* CuFeO(OH)2F in P1: r2SCAN+U+rVV10 energy lowering from the most stable collinear to a spiral spin structure 2.8 meV per magnetic atom, twist rate of the spin spiral 308 ° per nm, spin-spiral wavelength λ 12 Å, angular deviation δθ from collinearity for the nearest twisted spin pair in the magnetic spiral 86 deg
* Cu1 Fe1 O5 Sc2 in P-6m2: r2SCAN+U energy lowering from the most stable collinear to a spiral spin structure 16.3 meV per magnetic atom, twist rate of the spin spiral 749 ° per nm, spin-spiral wavelength λ 5 Å, angular deviation δθ from collinearity for the nearest twisted spin pair in the magnetic spiral 60 deg
* Mg1 O3 V2 in Immm: r2SCAN+U energy lowering from the most stable collinear to a spiral spin structure 5.9 meV per magnetic atom, twist rate of the spin spiral 322 ° per nm, spin-spiral wavelength λ 11 Å, angular deviation δθ from collinearity for the nearest twisted spin pair in the magnetic spiral 82 deg
* Fe1 Mo1 Na1 O5 in P3m1: r2SCAN+U energy lowering from the most stable collinear to a spiral spin structure 13.3 meV per magnetic atom, twist rate of the spin spiral 362 ° per nm, spin-spiral wavelength λ 10 Å, angular deviation δθ from collinearity for the nearest twisted spin pair in the magnetic spiral 60 deg